Computed values

Crystal & System & Functional & Remark & Result \\
\hline
RuO(CHD)(ad) → RuO(ad) + CHD(ad) on ruthenium (0001) & chd: 1,3-cyclohexadiene & rev-vdW-DF2 & this method missed its lab check; an adsorbate's ring lies on the surface, and has nearly left its metal; the barrier may be too low, as DFT didn't follow the whole path & activation barrier from the adsorbed reactant 0.91 eV \\
dissociation of adsorbed CH₃OH into adsorbed CH₃O and H on PF₃-precovered Ir(111) (2.9 PF₃ per nm²) & surface cell area 1.03 nm² & r2SCAN+rVV10//rev-vdW-DF2 & the same calculation in rev-vdW-DF2 missed its lab check on clean surfaces' barriers & activation barrier from the adsorbed reactant 0.80 eV; reverse activation barrier from the separately adsorbed products 0.63 eV; energy of the transition state less that on the clean surface, both relative to the gas 0.01 eV \\
RhCl(PF₃)₂(a) → Rh(PF₃)₂(a) + Cl(a) on the Rh(111) surface with a preadsorbed oxygen density of 10.2 atoms/nm² & surface cell area 1.57 nm² & r2SCAN+rVV10//rev-vdW-DF2 & the same calculation in rev-vdW-DF2 missed its lab check on clean surfaces' barriers; the barrier may be too high, as the path starts above the reactants' lowest state; the slab's lower magnetic state isn't used & activation barrier from the adsorbed reactant 0.80 eV; energy of the transition state relative to the gas-phase reactant -2.12 eV; energy of the transition state less that on the clean surface, both relative to the gas 1.54 eV \\
dissociation of adsorbed CH₃OH into adsorbed CH₂OH and H on CH₂CHCHCH₂-precovered Mo(110) (1.8 CH₂CHCHCH₂ per nm²) & surface cell area 1.12 nm² & RPBE//rev-vdW-DF2 & the layer has a lower arrangement that the search missed & activation barrier from the adsorbed reactant 0.95 eV; reverse activation barrier from the separately adsorbed products 1.35 eV; energy of the transition state less that on the clean surface, both relative to the gas 0.27 eV \\